Compound  Symmetry  Case  Method  Remark  Binding energy (positive if they attract) [eV]
cubic Mo  No. 229  Mn_Mo + N_i defect complex, 108-site supercell, 2.16 Å apart, sharing 4 host neighbours, N beside 5 Mo  PBEsol on rescaled r2SCAN geometries  not checked against measurements; the functionals find different magnetic states; the interaction reaches far, so further shells and periodic images may matter  0.097